Computed values

At the r2SCAN molecular dynamics level, the recoil ejection of HfF5 from the surface of initially bare amorphous HfO2, then modified (O replaced by 2 F: 7.5 per nm²) (kick along the outward normal to the group HfF5 as a whole with ligands that it shared with its neighbours, which has 2 Hf-F and 4 F-Hf bonds to the surface and whose Hf lies 1.82 Å below the highest atom, 1.19 nm² cell at 0 K, one trajectory after a recoil of 16.5 eV) (remark: may be off, as the trajectory didn't conserve energy well; a learned potential made the glass) shows a kinetic energy of HfF5 along the surface normal at t = 144.4 fs of 5.30 eV, a kinetic energy of HfF5 along the surface normal at t = 170.65 fs of 4.98 eV, a kinetic energy of HfF5 along the surface normal at t = 196.11 fs of 4.78 eV and a kinetic energy of HfF5 along the surface normal at t = 224.36 fs of 4.53 eV.